Calculated properties

Compound, Space group, System, Method, Remark, Result
Ga1 In1 O4 Zn1, No. 10, "Al-vacancy pair (Al(Ga)–V(O)), ordered-cation model, O site with local environment Ga×1, In×3, mean 2.15 Å, N↑ − N↓ equivalent to 0 μB at q = +2 and 1 μB at q = +1", r²SCAN, one charge is never the lowest (negative U); the pair isn't bound at some charges; one charge would lose its carrier to a band; such values missed their lab check, "relaxation energy (charge +2, from the geometry of charge +1) 0.82 eV; Huang Rhys factor (charge +2, from the geometry of charge +1) 31; effective phonon energy (charge +2, along the +2/+1 configuration coordinate) 20 meV; effective phonon energy (charge +1, along the +2/+1 configuration coordinate) 17 meV; emission width at 0 K (hole capture at charge +1) 0.42 eV"
reaction Ti(CH3CH(CH3)O)3(NH2)* → Ti(CH3CH(CH3)O)2(NH2)* + CH3CH(CH3)O* on N/Ti-terminated TiN(100), -, -, optB88-vdW//rev-vdW-DF2, this method puts whole depositions too far uphill, reaction energy (each species adsorbed separately) 1.42 eV
hafnon (HfSiO4), -, "Si vacancy (V(Si)), charge -1, spin 1/2, about C1 symmetry, nucleus: O with 2 Hf at 1.95 to 1.96 Å, 2.49 Å from the atom with the most spin", r2SCAN on HSE06 geometries, -, net spin on the atom (in its Voronoi cell) 0.042 electrons
gas-phase reaction Al(OtBu)3 → Al(OH)(OtBu)2 + Me2C=CH2, -, -, transition-state theory on PBE0-D3(BJ), not checked against measurements, log10 of the high-pressure rate constant in s⁻¹ (200 °C) -12.9; log10 of the high-pressure rate constant in s⁻¹ (300 °C) -8.1; log10 of the high-pressure rate constant in s⁻¹ (400 °C) -4.8
"attack of aqueous OH⁻, accompanied by N(CH3)4⁺, that breaks the Ge–Ge bond of the Ge cluster model GeH2(GeH3)-GeH3", -, "direct mechanism with no adduct intermediate, 3 additional explicit waters, preformed etchant complex at 1 mol/L", r2SCAN-D4/SMD//B3LYP-D4, "this method missed its lab check; no saddle was found, so a constrained structure stands in for it", "Gibbs energy of the first transition state relative to the separated reactants (Ge-O forms, Ge-Ge breaks and H transfer, 25 °C) 95.7 kJ/mol"
antipolar orthorhombic (Pbca) HfO2 with Si on 6.25% of the cation sites, -, "clamped to the polar phase's (111) plane at +2% biaxial strain, in its own lowest orientation, one quasi-random Hf30Si2O64 cell", r²SCAN, not checked against measurements, shortest edge of the pseudocubic cell 5.052 Å; middle edge of the pseudocubic cell 5.091 Å; longest edge of the pseudocubic cell 5.252 Å
SiGe (space group F-43m) doped with 8.7×10²⁰ cm⁻³ Ga occupying 3.7% of the Ge sublattice, -, "ordered alloy, neutral dopants in a periodic supercell, undoped r2SCAN lattice parameters, without SOC", TASK on r2SCAN geometries, not checked against measurements, Fermi level below the valence band edge 0.363 eV; Fermi level below the conduction band edge 1.394 eV
bare W(110) versus amorphous Si3N4 with 4.3 NH2 and 4.3 NH per nm², -, "initial uptake of MoCl5 after the inhibitor trimethoxy(phenyl)silane (100 Pa; a layer with a one-molecule gap in each cell wherever it stays), precursor at 10 Pa", transition-state theory on rev-vdW-DF2//r2SCAN+rVV10 (no better than guessing on published processes), "this method missed its lab check on sticking probabilities; first steps on ideal surfaces, not a film's selectivity; one patch of a glass that a learned potential made; the slab has a lower form; this approach missed its lab check on selectivity; uptake on Si3N4 may be too high; uptake on W(110) may be too high", log10 of the uptake rate on W(110) over that on Si3N4 (250 °C) 0.0; log10 of the uptake rate on W(110) over that on Si3N4 (400 °C) 0.5